Compound	Symmetry	Functional	Result
TaPtZn	P-62m	r²SCAN	mean Bader basin volume V_Bader of Ta 14.0 Å^3; mean Bader basin volume V_Bader of Pt 19.8 Å^3; mean Bader basin volume V_Bader of Zn 12.4 Å^3
tungsten ruthenium zinc boride (W2Ru5ZnB2)	No. 127	r²SCAN	mean Bader basin volume V_Bader of W 14.0 Å^3; mean Bader basin volume V_Bader of Ru 14.4 Å^3; mean Bader basin volume V_Bader of Zn 10.4 Å^3; mean Bader basin volume V_Bader of B 6.4 Å^3
CrTiMoO6	P42nm	r2SCAN+U	mean Bader basin volume V_Bader of Cr 7.6 Å^3; mean Bader basin volume V_Bader of Ti 6.8 Å^3; mean Bader basin volume V_Bader of Mo 9.4 Å^3; mean Bader basin volume V_Bader of O 11.8 Å^3
thallium nickel cobalt oxide (TlNiCo3O8)	No. 12	r2SCAN+U	mean Bader basin volume V_Bader of Tl 19.3 Å^3; mean Bader basin volume V_Bader of Ni 7.7 Å^3; mean Bader basin volume V_Bader of Co 6.9 Å^3; mean Bader basin volume V_Bader of O 12.7 Å^3
AuCu3-type YTl3	Pm-3m	r²SCAN	mean Bader basin volume V_Bader of Y 18.0 Å^3; mean Bader basin volume V_Bader of Tl 29.3 Å^3
TiPt3 intermetallic	No. 59	r²SCAN	mean Bader basin volume V_Bader of Ti 8.8 Å^3; mean Bader basin volume V_Bader of Pt 17.2 Å^3
francium sodium vanadium chloride (Fr2NaVCl6)	No. 225	r2SCAN+U+rVV10	mean Bader basin volume V_Bader of Fr 38.9 Å^3; mean Bader basin volume V_Bader of Na 9.1 Å^3; mean Bader basin volume V_Bader of V 9.4 Å^3; mean Bader basin volume V_Bader of Cl 30.1 Å^3
CCl2NOP	No. 14	r2SCAN+rVV10	mean Bader basin volume V_Bader of C 5.3 Å^3; mean Bader basin volume V_Bader of P 15.1 Å^3; mean Bader basin volume V_Bader of O 18.7 Å^3; mean Bader basin volume V_Bader of N 17.8 Å^3; mean Bader basin volume V_Bader of Cl 31.3 Å^3